DFT-r2SCAN run on CdGeS2 [Pm] (remark: doubtful: it includes the strain energy of another functional's geometry) finished: GeS–CdS mixing energy (R3m endmembers as reference) = -12.14 meV atom⁻¹